Simulation summary

TiV2Si3 in P63/mmc
functional: r2SCAN
formation energy from the elements: -0.20 eV atom⁻¹

YFeCo2 in R-3m
functional: r2SCAN
calculated bandgap energy: 0.00 eV

MoNi7 in Fm-3m
functional: PBE
total magnetic moment per atom: 0.21 μB/atom

CoMnF6 in P-1
functional: r2SCAN+U
theoretical density: 4.02 g/cm^3
decomposition energy (negative if stable): -36 meV atom⁻¹

Li2Pd in Fm-3m
functional: optB86b-vdW
total magnetic moment per atom: 0.00 μB/atom

β-SrCN2 in R-3m
functional: HSE06
calculated smallest valence-to-conduction band separation at the same k-point: 5.36 eV

Sr2Mn2NiSb4 in P4mm
functional: PBE
total magnetic moment per atom: 0.00 μB/atom

Li4Ag2In in C2/m
functional: PBEsol
theoretical density: 5.10 g/cm^3
DOS(EF): 0.37 per eV per atom

Sr3MnN3 in P63/m
functional: r2SCAN
formation energy from the elements: -0.88 eV atom⁻¹

RbCuF4 in P4/mbm
functional: PBE
formation energy from the elements: -1.92 eV atom⁻¹

Ta4Mo4NiSe in P4/nmm
functional: r2SCAN+rVV10
theoretical density: 12.57 g/cm^3
crystal binding energy relative to isolated atoms: 6.78 eV atom⁻¹
DOS(EF): 0.38 per eV per atom

B2CS in P-4m2
functional: r2SCAN
formation energy from the elements: -0.18 eV atom⁻¹

AlWF6 in P-1
functional: r2SCAN+U
theoretical density: 5.46 g/cm^3
decomposition energy (negative if stable): 116 meV atom⁻¹

NiF3 in R-3
functional: r2SCAN+U
total magnetic moment per atom: 0.25 μB/atom

Fe2NiPd in I-4m2
functional: r2SCAN
total magnetic moment per atom: 1.82 μB/atom

FeRhO3 in P63/mmc
functional: r2SCAN+U
calculated smallest valence-to-conduction band separation at the same k-point: 0.94 eV